Simulation summary

GGA-PBEsol run on HfZrS2Te2, neutral vacant S site (Va_S) in a sheet, calculated in a cell of 36 atoms finished: work function = 4.78 eV
GGA-PBEsol run on CuAuAl2Se4 (I-4, no. 82) finished: electron effective mass = 0.08 m_e
SevenNet-0 (machine-learned potential) run on Li2PtF6 (P42/mnm, no. 136), neutral interstitial H (H_i), 36-atom host supercell, chemical potentials taken from the elemental phases finished: formation energy = -1.00 eV
SevenNet-0 (machine-learned potential) run on Pb5Sn2Se2Te5 (Cm, no. 8), Ga on the Sn site (Ga_Sn) (next to 3 Se and 3 Te), 1/6 substitution finished: substitution energy = 0.26 eV
MS0 run on MgAgBi (P4/nmm, no. 129), S on the Bi site (S_Bi), 1/8 substitution finished: density of states within about 0.4 eV of the Fermi level = 0.263 states/eV per atom
HSE run on Cd3ZnS4 (P3m1, no. 156), neutral vacant S site (Va_S) (site 2 of 8), 48-atom host supercell, chemical potentials taken from the elemental phases (remark: doubtful: it includes the strain energy of another functional's geometry) finished: formation energy = 2.80 eV
DFT-LDA run on (10-10)-oriented Ti2FeAl3 surface (P63/mmc, no. 194), 13.1 Å thick layer (remark: doubtful) finished: work function = 3.82 eV
DFT-LDA run on TaCoGe (Pnma) (remark: doubtful: it includes the strain energy of another functional's geometry) finished: formation energy = -0.51 eV/atom